DFT results

We ran r2SCAN+rVV10 on the reaction O-SnI3* + H2O → O-SnI2(OH)* + HI (co-reactant's ligand exchange; following O-H* + SnI4 → O-SnI3* + HI; the grafted Sn is bonded to two O of the surface; one surface proton has also moved) on OH-covered wurtzite ZnO(0001) with 5.6 bridging OH groups per nm² (slab model with a 1.08 nm² lateral cell) (remark: not checked against measurements; other bonds change too; the polar slab has an unscreened field) and found that its reaction energy from separated reactants to separated products is 1.31 eV, its product-complex energy relative to the separated reactants (products adsorbed, not yet desorbed) is 0.84 eV and its desorption energy of the volatile product is 0.47 eV.